Crystal; Symmetry; Case; Theory; Result; observed
TiO2; Fd-3m; -1.6% uniaxial strain along [001]; PBE; "mass per unit volume 1.792 g/cc; avg. NN distance rNN 1.818 angstrom; minimum distance from O to its nearest neighbors 1.818 angstrom; longest O–X distance (X = first-shell neighbor) 1.818 angstrom; strain averaged over the two transverse directions 0.695 %"; unstrained TiO2 (tetragonal): density = 4.24 g/cm³ (X-ray)
Ge9Sn; R3m, rhombohedral; -; PBEsol; "mass per unit volume 5.341 g/cc; avg. NN distance rNN 2.473 angstrom; a 4.078 angstrom; unit cell dimension c 50.01 angstrom; average nearest-neighbor distance at the 4-coordinate Sn site 2.587 angstrom"; -